Simulation summary

| formula | system | theory | remark | result |
|---|---|---|---|---|
| otherwise clean Ge(001)-2×1 with one C atom as the first atom's dimer partner | reaction H* + H* → H2(g) (recombinative desorption) at neighbouring atoms of two dimers in one row (Ge-H and Ge-H), 2.56 nm² supercell | rev-vdW-DF2//r²SCAN+rVV10 | r2SCAN+rVV10 missed its lab check on barriers; a spin crossing wasn't calculated; a structure isn't fully relaxed; its electronic state is in doubt | reverse activation barrier measured from the adsorbed final state 0.39 eV |
| N3≡Ga• dangling bond near the Si₃N₄/Al₀.₂₅Ga₀.₇₅N polar-face interfaces | 0.6 Å into the Al0.25Ga0.75N from interface 1, the metal face, (0001), of Al0.25Ga0.75N against Si3N4, total charge 0, reaction: Ga• + H2 → Ga-H + H | LC-ωPBE | one path at one site in one model; the released atom ends up bonded, not free; an end point may not be fully relaxed; more than one step, with one saddle converged; not checked against measurements | reverse activation energy 0.16 eV |